amorphous In-Ga-O with In:Ga = 1:1, H atom (of a hydroxyl; nearest O at 0.980 and 2.14 Å; its O has In at 2.18 Å (which has 6 O), In at 2.22 Å (6 O), In at 2.38 Å (7 O)) at interstitial H (charge +1; as a hydroxyl; nearest metals In at 2.6 Å, In at 2.7 Å, In at 2.7 Å, In at 3.0 Å and Ga at 3.0 Å); HSE06 on r2SCAN geometries (remark: such values missed their lab check, which had only other elements; a learned potential made the glass; includes a lasting rearrangement of the glass); C_Q (e²qQ/h) of ²H 0.255 MHz; electric-field-gradient (EFG) asymmetry η 0.01
amorphous In-Ga-Zn oxide (In:Ga:Zn = 1:1:2), H atom (neighbours Ga at 1.60 Å (which has 3 O), Ga at 1.82 Å (4 O), Zn at 2.24 Å (4 O); nearest O at 2.47 and 2.74 Å) at an O vacancy holding one H (charge +1; as H on metal; the missing O was bonded to 2 Ga and 1 Zn; nearest metals Ga at 1.7 Å, Ga at 1.9 Å, Zn at 2.0 Å, In at 3.2 Å and Zn at 3.4 Å); LAK on r2SCAN geometries (remark: such values missed their lab check, which had only other elements; a learned potential made the glass); C_Q (e²qQ/h) of ²H 0.085 MHz; electric-field-gradient (EFG) asymmetry η 0.33
amorphous In2O3, H atom (of a hydroxyl; nearest O at 0.995 and 1.71 Å; its O has In at 2.20 Å (which has 5 O), In at 2.21 Å (5 O), In at 2.62 Å (6 O)) at interstitial H (charge +1; as a hydroxyl; nearest metals In at 2.6 Å, In at 2.7 Å, In at 2.8 Å, In at 2.9 Å and In at 3.1 Å); r²SCAN (remark: such values missed their lab check, which had only other elements; a learned potential made the glass); C_Q (e²qQ/h) of ²H 0.207 MHz; electric-field-gradient (EFG) asymmetry η 0.07
amorphous InGaZnO_x (In/Ga/Zn molar ratio 3/1/1), H atom (neighbours In at 1.82 Å (which has 4 O), In at 2.17 Å (6 O); nearest O at 2.62 and 2.66 Å) at interstitial H (charge -1; as H on metal; nearest metals In at 1.8 Å, In at 2.2 Å, Ga at 2.6 Å, In at 2.8 Å and In at 3.4 Å); HSE06 on r2SCAN geometries (remark: such values missed their lab check, which had only other elements; a learned potential made the glass; usually not the lowest form at this charge; includes a lasting rearrangement of the glass); C_Q (e²qQ/h) of ²H 0.061 MHz; electric-field-gradient (EFG) asymmetry η 0.04
amorphous InGaZnO4, H atom (neighbours Ga at 1.60 Å (which has 4 O); nearest O at 2.39 and 2.43 Å) at interstitial H (charge -1; as H on metal; nearest metals Ga at 1.6 Å, Ga at 2.6 Å, In at 2.7 Å, Zn at 2.9 Å and Ga at 3.0 Å); r²SCAN (remark: such values missed their lab check, which had only other elements; a learned potential made the glass; usually not the lowest form at this charge); C_Q (e²qQ/h) of ²H 0.066 MHz; electric-field-gradient (EFG) asymmetry η 0.11
amorphous InGaZnO_x (In/Ga/Zn molar ratio 4/2/3), H atom (of a hydroxyl; nearest O at 0.979 and 2.06 Å; its O has Zn at 2.03 Å (which has 4 O), Zn at 2.05 Å (5 O), In at 2.26 Å (5 O)) at interstitial H (charge +1; as a hydroxyl; nearest metals Zn at 2.3 Å, Zn at 2.4 Å, Zn at 2.4 Å, In at 2.5 Å and Ga at 3.0 Å); HSE06 on r2SCAN geometries (remark: such values missed their lab check, which had only other elements; a learned potential made the glass); C_Q (e²qQ/h) of ²H 0.254 MHz; electric-field-gradient (EFG) asymmetry η 0.02
amorphous InGaZnO_x (In/Ga/Zn molar ratio 2/1/1), H atom (neighbours In at 1.85 Å (which has 4 O), In at 2.09 Å (5 O); nearest O at 2.94 and 2.97 Å) at an O vacancy holding two H (charge 0; as two H on metals; the missing O was bonded to 4 In; nearest metals In at 1.9 Å, In at 2.4 Å, In at 2.6 Å, In at 3.5 Å and In at 3.6 Å); LAK on r2SCAN geometries (remark: such values missed their lab check, which had only other elements; a learned potential made the glass; includes a lasting rearrangement of the glass); C_Q (e²qQ/h) of ²H 0.054 MHz; electric-field-gradient (EFG) asymmetry η 0.14
amorphous In-Zn-O with In:Zn = 2:1, H atom (neighbours In at 1.81 Å (which has 5 O), In at 2.02 Å (5 O); nearest O at 2.40 and 2.48 Å) at an O vacancy holding two H (charge 0; as two H on metals; the missing O was bonded to 4 In; nearest metals In at 2.1 Å, In at 2.2 Å, In at 2.7 Å, In at 3.0 Å and In at 3.5 Å); r²SCAN (remark: such values missed their lab check, which had only other elements; a learned potential made the glass; the structure isn't a minimum in HSE06); C_Q (e²qQ/h) of ²H 0.046 MHz; electric-field-gradient (EFG) asymmetry η 0.43
amorphous InGaZnO_x (In/Ga/Zn molar ratio 1/2/1), H atom (neighbours In at 1.77 Å (which has 4 O), Ga at 1.95 Å (4 O); nearest O at 2.37 and 2.55 Å) at an O vacancy holding two H (charge 0; as two H on metals; the missing O was bonded to 3 In; nearest metals In at 2.1 Å, In at 2.1 Å, In at 2.1 Å, Ga at 3.2 Å and Zn at 3.7 Å); HSE06 on r2SCAN geometries (remark: such values missed their lab check, which had only other elements; a learned potential made the glass); C_Q (e²qQ/h) of ²H 0.050 MHz; electric-field-gradient (EFG) asymmetry η 0.50
amorphous InGaZnO_x (In/Ga/Zn molar ratio 3/1/2), H atom (neighbours Zn at 1.80 Å (which has 5 O), In at 1.90 Å (4 O); nearest O at 2.68 and 2.69 Å) at an O vacancy holding one H (charge +1; as H on metal; the missing O was bonded to 2 In and 2 Zn; nearest metals Zn at 1.8 Å, In at 2.1 Å, In at 2.5 Å, Zn at 2.6 Å and In at 3.1 Å); r²SCAN (remark: such values missed their lab check, which had only other elements; a learned potential made the glass); C_Q (e²qQ/h) of ²H 0.061 MHz; electric-field-gradient (EFG) asymmetry η 0.08
amorphous InGaZnO_x (In/Ga/Zn molar ratio 10/1/1), H atom (of a hydroxyl; nearest O at 1.033 and 1.49 Å; its O has Ga at 1.99 Å (which has 5 O), In at 2.23 Å (4 O), In at 2.33 Å (6 O)) at an O vacancy holding two H (charge +2; as one H on metal and a hydroxyl; the missing O was bonded to 3 In and 1 Zn; nearest metals In at 1.9 Å, In at 2.3 Å, Zn at 2.6 Å, In at 2.8 Å and In at 3.4 Å); LAK on r2SCAN geometries (remark: such values missed their lab check, which had only other elements; a learned potential made the glass); C_Q (e²qQ/h) of ²H 0.121 MHz; electric-field-gradient (EFG) asymmetry η 0.04
amorphous Ga-Zn-O with Ga:Zn = 1:5, H atom (of a hydroxyl; nearest O at 0.972 and 2.16 Å; its O has Zn at 2.00 Å (which has 4 O), Zn at 2.11 Å (4 O), Zn at 2.14 Å (4 O)) at interstitial H (charge +1; as a hydroxyl; nearest metals Zn at 2.4 Å, Zn at 2.5 Å, Zn at 2.5 Å, Zn at 2.6 Å and Zn at 2.6 Å); LAK on r2SCAN geometries (remark: such values missed their lab check, which had only other elements; a learned potential made the glass); C_Q (e²qQ/h) of ²H 0.280 MHz; electric-field-gradient (EFG) asymmetry η 0.02